First-principles data

* Ag2Sr2PSb (P-6m2): r²SCAN average volume per atom 26.1 A^3/atom